Calculated properties

Crystal  Symmetry  Case  Theory  Remark  Defect formation energy [eV]
rhombohedral InZr₂C  R3̄m  Bᵢ⁰ center, 52-site supercell, all Δμ = 0 relative to the elemental phases  DFT-PBEsol  -  1.16
triclinic MoTaS₄  P1  V_{S}⁰ center (site 4 of 4), 36-site supercell, all Δμ = 0 relative to the elemental phases  DFT (r2SCAN)  doubtful: it includes the strain energy of another functional's geometry  2.75
tetragonal ordered Hf₀.₄Zr₀.₆N  I4/mmm  V_{Zr}⁰ center (site 1 of 2), 50-site supercell, all Δμ = 0 relative to the elemental phases  DFT-PBEsol  -  2.96
trigonal Bi₄Sb₂Se₃Te₆  P3m1  Sb_{Bi}⁰ center (site 2 of 4), 45-site supercell, all Δμ = 0 relative to the elemental phases  HSE06+D3(BJ)  doubtful: it includes the strain energy of another functional's geometry  0.40
Ga4Al3As7  Imm2  neutral Ga vacancy (site 2 of 4), 28-atom cell, from the pure elements  DFT-PBEsol  -  3.43
hexagonal Al₉Pd₂Ba  P6/mmm  V_{Al}⁰ center (2-fold site), 24-site supercell, all Δμ = 0 relative to the elemental phases  DFT (r2SCAN)  -  0.19
orthorhombic Ni₃PtCo₂Fe₂  Pmm2  Oᵢ⁰ center, 32-site supercell, all Δμ = 0 relative to the elemental phases  DFT (r2SCAN)  -  -0.33
tetragonal Al₂ZnTa  P4/mmm  V_{Ta}⁰ center, 32-site supercell, all Δμ = 0 relative to the elemental phases  MACE-MPA-0 (machine-learned potential)  -  0.29
orthorhombic ordered Ga₀.₅Al₀.₅P₀.₇₅Sb₀.₂₅  Amm2  V_{Ga}⁰ center (next to 2 P and 2 Sb), 32-site supercell, all Δμ = 0 relative to the elemental phases  DFT (r2SCAN)  -  2.34
Mg5Pt6Al  Immm  neutral Pt-on-Mg antisite (site 2 of 3), 24-atom cell, from the pure elements  hybrid DFT (HSE06)  doubtful: it includes the strain energy of another functional's geometry  1.37
orthorhombic BaTeSe  Imm2  V_{Se}⁰ center (next to 2 Te), 36-site supercell, all Δμ = 0 relative to the elemental phases  r2SCAN+D4  -  1.15
orthorhombic ordered Ge₀.₂Si₀.₈O₂  F222  V_{Si}⁰ center, 30-site supercell, all Δμ = 0 relative to the elemental phases  DFT (LDA)  doubtful: it includes the strain energy of another functional's geometry  13.43
kaliochalcite (KH₃Cu₂S₂O₁₀)  -  Sᵢ⁰ center, 36-site supercell, all Δμ = 0 relative to the elemental phases  DFT-PBEsol  doubtful  2.62
hexagonal Sc₄MgC₂S  P6̄m2  S_{C}⁰ center, 32-site supercell, all Δμ = 0 relative to the elemental phases  hybrid DFT (HSE06)  doubtful: it includes the strain energy of another functional's geometry  -2.15
monoclinic SnPdTe₄  P2/m  V_{Te}⁰ center (6-fold site), 24-site supercell, all Δμ = 0 relative to the elemental phases  DFT-PBEsol  -  1.17
tetragonal Ta₅HfC₆  P4/mmm  V_{C}⁰ center (site 2 of 4), 48-site supercell, all Δμ = 0 relative to the elemental phases  DFT-PBEsol  -  0.82
monoclinic SnTi₂HfS₈  P2/m  V_{S}⁰ center (next to 2 Sn and 1 Ti), 24-site supercell, all Δμ = 0 relative to the elemental phases  HSE06+D3(BJ)  doubtful: it includes the strain energy of another functional's geometry  2.11
tetragonal Cu₂ScLuO₂Se₂  P4mm  Hᵢ⁰ center, 32-site supercell, all Δμ = 0 relative to the elemental phases  DFT (r2SCAN)  doubtful: it includes the strain energy of another functional's geometry  1.63
rhombohedral YC₃O₆H₃  R3m  V_{H}⁰ center, 26-site supercell, all Δμ = 0 relative to the elemental phases  DFT-PBEsol  -  2.14
tetragonal FeHgC₄N₄S₄  I4̄  C_{N}⁰ center, 28-site supercell, all Δμ = 0 relative to the elemental phases  DFT-PBEsol  -  2.66
monoclinic Sn₃Ge₃Si  Cm  Ge_{Si}⁰ center (site 1 of 2), 42-site supercell, all Δμ = 0 relative to the elemental phases  hybrid DFT (HSE06)  doubtful: it includes the strain energy of another functional's geometry  -0.22
monoclinic Pt₃SnS₄Se₄  Cm  V_{Pt}⁰ center (next to 3 S and 3 Se), 36-site supercell, all Δμ = 0 relative to the elemental phases  HSE06+D3(BJ)  doubtful: it includes the strain energy of another functional's geometry  3.92
ScZr4N  P-1  neutral Zr vacancy (14-fold site), 36-atom cell, from the pure elements  DFT-PBEsol  -  3.59
trigonal V₂FeAg₂RbO₈  P3̄  neutral vanadium antisite on the silver site, 42-site supercell, all Δμ = 0 relative to the elemental phases  DFT-PBEsol  not the ground state  -2.35